DFT results

When a single W atom adsorbed on monolayer MoTe2 is calculated with r2SCAN+rVV10, the nearest-neighbour distance to Te at the saddle point for the most facile hop is 2.82 Å, the adatom height at the transition state of the easiest hop, relative to the clean surface's outermost atom is 2.16 Å, the q_Bader at the saddle point of the easiest hop is 0.22 e and the abs(μ_spin) on the adatom (Hirshfeld, easiest-hop saddle) is 4.78 μB.
We ran DFT (r2SCAN) on phosphorus diffusing interstitially in Mg1 O1 (path: the lowest for long-range travel, charge +3) (remark: a rival form or path lies close; not checked against measurements) and found that its migration energy Em at ΔV/V0 = -1.5% (hydrostatic) is 1.950 eV, its migration energy Em at ΔV/V0 = +1.5% (hydrostatic) is 1.825 eV, its lowest migration barrier over all orientations under -2% biaxial strain in the (001) plane is 1.877 eV, its lowest migration barrier over all orientations under +2% biaxial strain in the (001) plane is 1.586 eV, its lowest migration barrier over all orientations with uniaxial stress along [110] giving -1% strain is 1.891 eV and its lowest migration barrier over all orientations with uniaxial stress along [110] giving +1% strain is 1.808 eV.
When a Zn atom (bonded to 5 O; to 4 O without the defect; 2.69 Å from the defect) at interstitial H (charge -1; as a hydroxyl; nearest metals Zn at 2.5 Å, In at 2.7 Å, Zn at 2.7 Å, Ga at 3.0 Å and Zn at 3.2 Å) in low-density amorphous structure of InGaZnO4 at 5.24 grams per cubic centimetre is calculated with HSE06 on r2SCAN geometries (remark: such values missed their lab check; a learned potential made the glass; metals trap two of the electrons, and in HSE06 such forms are almost never as stable as charge +1; includes a lasting rearrangement of the glass), the ⁶⁷Zn quadrupole coupling C_Q (eQV_zz/h) is -21.0 MHz.
When aluminum at the Σ17 (530)[001] symmetric tilt boundary of bcc Mo (one Mo atom replaced by solute per 0.87 nm² of GB, 0.5 Å from the boundary plane) is calculated with DFT (r2SCAN) (remark: this method missed its lab check), the segregation energy ΔE_seg from a bulk Mo substitutional site (negative if bound) is -0.16 eV.
When a Ga atom (neighbours O at 1.83, 1.86, 1.88 and 1.92 Å; nearest metal Ga at 2.75 Å; 1.89 Å from the defect) at an O vacancy (charge +1; the missing O was bonded to 2 Ga and 1 Zn; nearest metals Ga at 1.7 Å, Ga at 1.9 Å, Zn at 2.6 Å, Zn at 2.8 Å and Ga at 3.3 Å) in amorphous Ga-Zn oxide (Ga:Zn = 1:1) is calculated with HSE06 on r2SCAN geometries (remark: a learned potential made the glass; it may ionize in a larger cell; this form is never the stable one in HSE06), the s-orbital spin population in the atom's PAW sphere is 0.011 electrons, the p contribution to the atom's net spin in its projector augmented-wave (PAW) sphere is 0.010 electrons and the spin-up minus spin-down d occupation in the atom's PAW sphere is 0.007 electrons.
When the band of the twist of SiH2 bonded to two Si (mixed with the rock of SiH3 bonded to Si; wag of SiH2 bonded to two Si; one mode per cell) at the reacting site after the step Si2H6(g) → Si2H5* + H* (at the two atoms of one dimer (bare Si and bare Si)) on Si(001)-(2×1):H surface (termination intact outside the sites involved) (2.4 nm² surface cell) is calculated with r2SCAN+rVV10 (remark: the product may have lower forms), the portion of the band attributable to the stated motion is 51 %.
We ran transition-state theory on rev-vdW-DF2//r2SCAN+rVV10 on tetrakis(dimethylamido)hafnium adsorbed on amorphous Si3N4 surface with 4.3 F atoms and 4.3 NH groups per nm² (surface cell area 1.16 nm², p = 10 Pa) (remark: not checked against measurements; one patch of a glass that a learned potential made; the slab has a lower form) and found that its log10(equilibrium coverage) of the molecularly adsorbed species at 250 °C, as a fraction of sites and with reactions neglected is -7.9.
When an antiparallel bilayer of PtS2 in AbC CbA stacking (under a vertical pressure of 8 GPa, sites lettered from the bottom, anions in capitals) is calculated with rev-vdW-DF2 (remark: not checked against measurements; sensitive to the choice of valence shells), the H − H(AbC AcB) is 537.49 meV per unit cell and the interlayer spacing d (between the facing atomic planes) is 3.049 Å.